First-principles data

Task: estimate the PBEsol result for RhTa₃ [Fm-3m].
Answer: DOS within ~0.2 eV of E_F 0.534 states/eV per atom and mean magnitude of the group velocity on the Fermi surface 3.451 10⁵ m/s

In the lab, unstrained MnNi3 (Cu3Au type, ordered, Pm-3m) shows an ordered moment of 3.18 μB (for Mn, 298 K, neutron diffraction).
Q: What does optB88-vdW give for Cu3Au-type MnNi₃ (-2% uniaxial strain along [110])?
A: The DOS within ~0.2 eV of E_F is 1.103 states/eV per atom, the mean magnitude of the group velocity on the Fermi surface is 2.412 10⁵ m/s, the degree of spin polarisation around E_F is 6.15 %, the maximum site-projected spin moment is 3.143 μ_B, the strain energy is 3.606 meV/atom and the axial stress under uniaxial loading (tensile positive) is -5.369 GPa.

Q: What does PBEsol give for O₂Pb [C2/m] (+3% uniaxial strain along [010], other dimensions held)?
A: The DOS within ~0.2 eV of E_F is 0.196 states/eV per atom, the strain energy is 8.328 meV/atom and the axial stress under uniaxial loading (tensile positive) is 5.795 GPa.

Q: What does r2SCAN give for AuPd₄Sn [C2/m] (-0.75% uniaxial strain along [001])?
A: The DOS within ~0.2 eV of E_F is 0.382 states/eV per atom, the strain energy is 0.287 meV/atom and the axial stress under uniaxial loading (tensile positive) is -0.799 GPa.

Task: estimate the WC result for CdLuZnZr [I4/mmm].
Answer: DOS within ~0.2 eV of E_F 0.950 states/eV per atom

Q: What does HSE12s give for Ag2Zn [I4/mmm] (-1.2% biaxial strain in the (100) plane)?
A: The DOS within ~0.2 eV of E_F is 0.244 states/eV per atom, the mean magnitude of the group velocity on the Fermi surface is 13.32 10⁵ m/s and the half-trace of the in-plane stress tensor (compression negative) is -0.781 GPa.

Q: What does LDA give for Pt₅W [P-62m]?
A: The DOS within ~0.2 eV of E_F is 1.101 states/eV per atom.

Q: What does r2SCAN+SOC give for BaPdAlGa [R3m]?
A: The DOS within ~0.2 eV of E_F is 0.723 states/eV per atom and the mean magnitude of the group velocity on the Fermi surface is 3.854 10⁵ m/s.

Q: What does HSE06 give for O₃Ti₅Zr [P31m]?
A: The DOS within ~0.2 eV of E_F is 0.235 states/eV per atom.

Task: estimate the HSE06 result for ordered CsFe₂Se₁.₅S₀.₅ [Amm2].
Answer: DOS within ~0.2 eV of E_F 0.253 states/eV per atom

Q: What does mBEEF give for Sc₂ZnZr [P4/mmm]?
A: The DOS within ~0.2 eV of E_F is 1.001 states/eV per atom.

Task: estimate the r2SCAN result for Al₅CuY [P4/mmm].
Answer: DOS within ~0.2 eV of E_F 0.302 states/eV per atom